- monoclinic W₃SeS₄Te [Cm, No. 8]: PET-OMat-S+D3(BJ) (machine-learned potential) VRH shear modulus G 34.64 GPa, VRH Young's modulus 85.99 GPa, highest Γ-point phonon frequency of the simulation cell 410.1 cm-1, energy of mixing ΔE_mix (reference states: W₃S₅Te and W₃Se₅Te, both in space group Cm) -2.587 meV atom⁻¹, isotropic Poisson ratio (VRH) 0.241
- triclinic ZnCu₂Al₂Te₆ [P1, No. 1]: PET-OMat-S (machine-learned potential) VRH shear modulus G 11.00 GPa, VRH Young's modulus 29.47 GPa, highest Γ-point phonon frequency of the simulation cell 302.3 cm-1, energy of mixing ΔE_mix (reference states: Zn₃Al₂Te₆ and Cu₃Al₂Te₆, both in space group R3) 9.997 meV atom⁻¹, isotropic Poisson ratio (VRH) 0.340, longitudinal wave velocity of the polycrystalline aggregate 2.949 km/s
- BaLaAgS3 [P21/m]: MACE-MPA-0 (machine-learned potential) VRH shear modulus G 27.38 GPa, VRH Young's modulus 70.28 GPa, isotropic Poisson ratio (VRH) 0.284, longitudinal wave velocity of the polycrystalline aggregate 4.194 km/s, vt (polycrystal) 2.305 km/s, Debye temperature ΘD from the average sound velocity 258.9 K
- monoclinic ordered Zn₀.₅Hg₀.₅Se [Cm, No. 8]: Stillinger-Weber (force field) VRH shear modulus G 22.44 GPa, VRH Young's modulus 59.70 GPa, highest Γ-point phonon frequency of the simulation cell 313.2 cm-1, energy of mixing ΔE_mix (reference states: ZnSe and HgSe, both in space group P63mc) 15.82 meV atom⁻¹, isotropic Poisson ratio (VRH) 0.330, longitudinal wave velocity of the polycrystalline aggregate 3.567 km/s
- rhombohedral Pd₇Ag₆ [R3̄m, No. 166]: EAM (force field) VRH shear modulus G 31.41 GPa, VRH Young's modulus 87.61 GPa, C11 198.2 GPa, C12 118.2 GPa, C13 100.8 GPa, C33 209.2 GPa
- cubic BeHg₃Te₄ [P4̄3m, No. 215]: SevenNet-0 (machine-learned potential) VRH shear modulus G 10.05 GPa, VRH Young's modulus 27.59 GPa, C11 44.24 GPa, C12 32.21 GPa, C44 14.17 GPa, isotropic Poisson ratio (VRH) 0.373
- triclinic Mo₇W₂Ir₃Pt₃Al₉ [P1, No. 1]: PET-OMAD-S (machine-learned potential) VRH shear modulus G 80.47 GPa, VRH Young's modulus 214.4 GPa, highest Γ-point phonon frequency of the simulation cell 492.5 cm-1, energy of mixing ΔE_mix (reference states: Mo₃IrPtAl₃ and W₃IrPtAl₃, both in space group P3) -0.894 meV atom⁻¹, isotropic Poisson ratio (VRH) 0.333, longitudinal wave velocity of the polycrystalline aggregate 5.299 km/s
- Hf2Ta2C3 [R3m]: PET-OMAD-S (machine-learned potential) VRH shear modulus G 101.1 GPa, VRH Young's modulus 262.0 GPa, C11 394.0 GPa, C12 122.0 GPa, C13 131.6 GPa, C33 363.5 GPa